Simulation summary

DFT (PBEsol) predicts that Al substituting for Sn in SnSiGe2 [R3m] (1 in 7) has a substitution energy of 0.0 eV.
PET-OMat-S+D3(BJ) (machine-learned potential) gives ordered Hf0.75Zr0.25SiS [#107] a formation enthalpy of -1.3 eV atom⁻¹.
r²SCAN+D3(BJ) predicts that substitutional nitrogen on the selenium site (site 1 of 3) in Hf2SnSe6 [#164] (1 in 24) (remark: doubtful) has a net spin magnetisation per cell of 0.335 μ_B and a maximum local spin moment of 0.062 μ_B.
PBE+D3(BJ) gives a sheet of MgSn2O3 [Cmme] (1 layer) a calculated minimum vertical band gap of 2.252 eV.
DFT (PBEsol) predicts that the (010) surface of B27 TiSi (5.5 Å film) (remark: doubtful: it includes the strain energy of another functional's geometry) has a γ_surf of 2.2 J m-2.
DFT (PBEsol) gives substitutional antimony on the tungsten site (next to 6 Se) in a sheet of ordered WSe1.75S0.25 (25% Sb) a lattice constant a of 6.875 Å, a thickness d from the bottommost to the topmost atom of 3.322 Å, an average bond length at the dopant site (6 nearest neighbors) of 2.692 Å and a ΔA_atom/A_atom of 11.51 %.
DFT (PBE) gives the (010) surface of W2GeSi3 [Amm2] (9.2 Å film) a work function of 4.4 eV.
DFT (PBEsol) gives a neutral phosphorus vacancy in a sheet of MnPS3 (30-atom cell) (remark: not the ground state; doubtful: the moment doesn't fit the electron count, so bands are partly filled on this k-mesh) a net spin magnetisation per cell of 24.5 μ_B and a maximum local spin moment of 3.738 μ_B.
DFT (PBE) predicts that Ga3PN2 [Cmc21] has a cell volume per atom of 14 Å³/atom.
MS2 predicts that GaS [#186] has an orientationally averaged effective hole mass (harmonic average) of 0.498 m₀.
SCAN predicts that O substituting for N (next to 3 Si) in Ge3Si3N8 [P-6] (1 in 16) (remark: doubtful) has a net spin magnetisation per cell of 0.495 μ_B and a maximum local spin moment of 0.025 μ_B.
PBE+D3(BJ) predicts that a 2D slab of AgP2BiSe6 [#148] (3 layers) has a mean NN distance of 2.336 Å, a thickness d from the bottommost to the topmost atom of 16.58 Å and a mean spacing of neighbouring layers of 6.500 Å.
PET-OMat-S (machine-learned potential) predicts that Si substituting for B in Al5BN6 [R3] (1 in 4) has a substitution energy of -1.1 eV.
DFT (PBEsol) predicts that the (111) surface of NiTi2 [#225] (10.1 Å film) (remark: doubtful: it includes the strain energy of another functional's geometry) has a γ_surf of 1.6 J m-2.
DFT (r2SCAN) gives the (100) surface of Zr3Ga2 [P4/mbm] (3.6 Å film) a work function of 3.9 eV.
WC gives HfTi2Fe [#123] a calculated energy gap of 0.0 eV.